DFT-r2SCAN predicts that Co$_{6}$PtNi in Pmm2, #25 has a magnetic moment of 1.50 μB/atom.

DFT-HSE06 gives Mo2Ru7Co3 in Pm (remark: doubtful: the cells may be in different spin or electronic states, so their differences needn't come from the stated change) a magnetic moment of 0.42 μB/atom.

DFT-PBEsol predicts that Ba$_{2}$NbMoO$_{6}$ in Fm$\bar{3}$m, #225 (at 10 GPa) (remark: not the ground state; doubtful: a reported test of magnetic order or of stability may not show what is said of it) has a magnetic moment of 0.02 μB/atom.

rev-vdW-DF2 predicts that Hf$_{2}$VS$_{2}$Se$_{4}$ in Cm, #8 (+1% biaxial strain in the (001) plane) has a magnetic moment of 0.13 μB/atom.

PBEsol+SOC gives Ba$_{2}$CoZnN$_{2}$ in Pmmm, #47 a magnetic moment of 0.00 μB/atom.

LDA+U gives EuCo$_{4}$P$_{3}$ in P4/mmm, #123 a magnetic moment of 0.87 μB/atom.

DFT-HSE06 predicts that Cr4AgHgSe8 in F-43m (spins up-up-down-down) has a magnetic moment of 0.00 μB/atom.

optB88-vdW predicts that Ta3Co2Mo4 in P-3m1 has a magnetic moment of 0.36 μB/atom.

vdW-DF-cx gives UPd5Al2 in I4/mmm a magnetic moment of 0.27 μB/atom.

DFT-r2SCAN gives Fe3Ni in Immm (at 4 GPa) a magnetic moment of 2.24 μB/atom.

WC gives Rh$_{3}$Ga in Fm$\bar{3}$m, #225 a magnetic moment of 0.00 μB/atom.

HSE12 predicts that MnTiSb$_{2}$ in P$\bar{3}$m1, #164 (on the lattice of MnHfSb2) has a magnetic moment of 1.27 μB/atom.

DFT (LDA) predicts that VCrPt$_{6}$ in P4/mmm, #123 (+0.75% biaxial strain in the (001) plane) has a magnetic moment of 0.48 μB/atom.

DFT-HSE06 gives IrCo$_{5}$Ag$_{2}$ in Amm2, #38 a magnetic moment of 1.43 μB/atom.

rev-vdW-DF2 predicts that Hf$_{3}$CrSe$_{8}$ in P$\bar{3}$m1, #164 has a magnetic moment of 0.21 μB/atom.

DFT-r2SCAN gives L12 PtNi$_{3}$ in Pm$\bar{3}$m, #221 (+1.2% shear strain between [110] and [001]) a magnetic moment of 0.70 μB/atom. Measurements on unstrained PtNi3 (Cu3Au type (L1_2), ordered, Pm-3m) find a saturation moment per atom of 0.38 μB (annealed, ordered; extrapolated to 0 K).

DFT (LDA) predicts that U$_{2}$BiN$_{2}$ in I4/mmm, #139 has a magnetic moment of 0.60 μB/atom.

optPBE-vdW predicts that MnCoAs$_{3}$ in Cmmm, #65 has a magnetic moment of 0.58 μB/atom.

DFT-HSE06 gives Co9CuSn2 in P-3m1 a magnetic moment of 1.38 μB/atom.

DFT-HSE06 predicts that NiTa$_{2}$Cl$_{12}$ in P$\bar{1}$, #2 (-3.6% uniaxial strain along [100], other dimensions held) has a magnetic moment of 0.13 μB/atom.

DFT-PBEsol predicts that CaPuO$_{4}$ in R$\bar{3}$m, #166 has a magnetic moment of 0.33 μB/atom.

HLE17 predicts that MgCoIrSn in F-43m (+3% biaxial strain in the (110) plane) has a magnetic moment of 0.29 μB/atom.

DFT (LDA) predicts that FeCo$_{9}$Pd$_{2}$ in P3m1, #156 (on the lattice of FeCo9Ni2) has a magnetic moment of 1.33 μB/atom.

r2SCAN-L gives MnCr$_{2}$GeS$_{6}$ in R3, #146 (R3 order with 100% unlike pairs) a magnetic moment of 1.08 μB/atom.